Simulation summary

| Formula | Space group | System | Theory | Remark | ΔEf [eV] |
|---|---|---|---|---|---|
| B20 RuSi | - | neutral Ru_Si, silicon-rich, 32 atoms/cell | PBE | - | 4.2 |
| ZrHfSe₄ | I4̄m2, #119 | neutral V_Hf, 30 atoms per supercell, pure elements as reference | LDA | doubtful: it includes the strain energy of another functional's geometry | 6.2 |
| rock-salt InN | Fm-3m | neutral In vacancy, 32-atom cell, N-rich | PBEsol | - | 4.2 |
| Zn₃Cd₂SeTe₄ | Cm, #8 | neutral V_Te (site 4 of 4), 30 atoms per supercell, pure elements as reference | LDA | doubtful: it includes the strain energy of another functional's geometry | 3.4 |
| BiMnS₂Cl | C2/m, #12 | neutral Bi_Mn (next to 4 Cl and 2 S), 30 atoms per supercell, pure elements as reference | MACE-MPA-0 (machine-learned potential) | - | 1.0 |
| galena (PbS) | Fm3̄m, #225 | neutral Sᵢ, lead-rich, 32 atoms/cell | PBEsol | - | 3.0 |
| MoSi2-type Au₂Al | - | neutral V_Au, aluminum-rich, 27 atoms/cell | PBE | - | 0.0 |
| MgZnSe2 | R-3m | neutral Zn vacancy, 28-atom cell, from the pure elements | r²SCAN | - | 2.5 |